First-principles data

barium gallate (BaGa2O4) (space group No. 40) was studied in DFT (PBEsol), where its bulk elastic modulus equals 80 GPa.
Within MACE-MPA-0 (machine-learned potential), Mg2Cd2STe3 (space group Pmm2) is found to have a bulk elastic modulus of 37 GPa.
Hg4Zn2S3Se3 (space group No. 156) was studied in Stillinger-Weber (force field), where its bulk elastic modulus equals 67 GPa.
Within DFT (PBEsol), WRh5Al4 (space group No. 123) is found to have a bulk elastic modulus of 234 GPa.
IrNiCu2 (space group P4mm) was studied in PET-OMat-S (machine-learned potential), where its bulk elastic modulus equals 187 GPa.
Y4S2TeSeH4 (space group No. 12) was studied in DFT (PBEsol), where its bulk elastic modulus equals 89 GPa.
Ba2IrO6 (space group No. 225) was studied in MACE-MPA-0 (machine-learned potential), where its bulk elastic modulus equals 53 GPa.
SrZrP2O8 (space group C2/m) was studied in MACE-MPA-0 (machine-learned potential), where its bulk elastic modulus equals 60 GPa.
Within PET-OMAD-S+D3(BJ) (machine-learned potential), ordered Sn0.5SiGe1.5N4 (space group No. 6) is found to have a bulk elastic modulus of 154 GPa.
Within PET-OMAD-S (machine-learned potential), ordered Cd0.2Hg0.2Zn0.6S (space group No. 44) is found to have a bulk elastic modulus of 69 GPa.
HfMn2S6 (space group No. 164) was studied in rVV10, where its bulk elastic modulus equals 39 GPa.
SrPdH4 (space group Immm) was studied in PET-OMAD-S (machine-learned potential), where its bulk elastic modulus equals 40 GPa.
Within PET-OMAD-S (machine-learned potential), CdIn2SiAs4 (space group No. 121) is found to have a bulk elastic modulus of 58 GPa.
BeZnSn2As4 (space group No. 82) was studied in MACE-MPA-0 (machine-learned potential), where its bulk elastic modulus equals 63 GPa.
YCu2Ga2 (space group No. 139) was studied in DFT (PBEsol), where its bulk elastic modulus equals 105 GPa.
Cs2CaI3Cl (space group Immm) was studied in PET-MAD-S 1.6 (machine-learned potential), where its bulk elastic modulus equals 13 GPa.
Within PET-OMat-S (machine-learned potential), Zr5VC6 (space group P-3m1) is found to have a bulk elastic modulus of 221 GPa.
V3Cu (space group No. 65) was studied in DFT-LDA, where its bulk elastic modulus equals 203 GPa.
BaScCuTe3 (space group No. 63) was studied in DFT (r2SCAN), where its bulk elastic modulus equals 42 GPa.
Within PET-OMAD-S (machine-learned potential), LiMgSeCl (space group R3m) is found to have a bulk elastic modulus of 30 GPa.
Within PET-MAD-S 1.6 (machine-learned potential), SnGe2Pb2 (space group No. 8) is found to have a bulk elastic modulus of 44 GPa.
Within PET-MAD-S 1.6 (machine-learned potential), NbW2Si6 (space group No. 21) is found to have a bulk elastic modulus of 189 GPa.
Within DFT (PBEsol), BaAgBr6 (space group No. 166) is found to have a bulk elastic modulus of 21 GPa.
Ta4Re (space group R-3m) was studied in MACE-MPA-0 (machine-learned potential), where its bulk elastic modulus equals 280 GPa.
Within DFT (PBEsol), AuAgSn (space group No. 216) is found to have a bulk elastic modulus of 91 GPa.
Within SevenNet-0 (machine-learned potential), Ta2Co3Ru3 (space group No. 69) is found to have a bulk elastic modulus of 234 GPa.
Within DFT (PBEsol), Ra2YAsO6 (space group No. 225) is found to have a bulk elastic modulus of 146 GPa.
Within DFT (r2SCAN), Pt3S2O2Te2 (space group Cm) is found to have a bulk elastic modulus of 54 GPa.
Within hybrid DFT (HSE06), Ni2CuAl3 (space group No. 65) is found to have a bulk elastic modulus of 154 GPa.
Within PET-OMAD-S (machine-learned potential), ordered Al1.5Ga0.5S2Te (space group No. 8) is found to have a bulk elastic modulus of 29 GPa.
Within DFT (PBEsol), KCdP (space group P-6m2) is found to have a bulk elastic modulus of 33 GPa.
Within hybrid DFT (HSE06), Tl2AlH5 (space group No. 123) is found to have a bulk elastic modulus of 24 GPa.